Simulation summary

| Formula | Space group | Theory | Result |
|---|---|---|---|
| Pd4SnSb12 | Im-3 | r2SCAN+rVV10 | electronic density of states at the Fermi level N(E_F) 0.47 per eV per atom |
| radium dichloride | Fm-3m, cubic | r2SCAN+rVV10 | incompressibility 32 GPa |